Computed values

Compound  Space group  System  Theory  Remark  Electron affinity χ [eV]
ZrMoSe4  Cm  atomically thin sheet, thickness 1 layer  HSE03  -  5.5
La3AuS6  P-1  (110) face, film 10.7 angstroms in thickness  r²SCAN  doubtful: the cells may differ in a second way, such as a distortion that only some of them made, so their differences needn't come from the stated change  4.5
CsMgBi  P4/nmm  (100) face, film 12.5 angstroms in thickness  GGA-PBEsol  -  2.8
CaTaNO2  I4/mcm  (100) surface, 8.1 Å film  HSEsol  -  3.1